DFT results

compound; system; method; difference in zero-point energy between the transition state and the adsorbed state [eV]; zero-point energy correction to the transition-state energy relative to the separated reactants [eV]; zero-point vibrational energy (ZPVE) correction to the adsorption energy of the reactant before it reacts [eV]; zero-point correction to ΔE_rxn, from the separated reactants to the product [eV]
otherwise H-covered Si(001)-2×1 with rebonded SB steps; reaction SiHCl3(g) → SiCl3* + H* (dissociative adsorption) at two neighbouring rebonded atoms at a step's foot (bare Si and bare Si), 4.73 nm² cell; r2SCAN+rVV10; -0.04; -0.04; 0.00; 0.01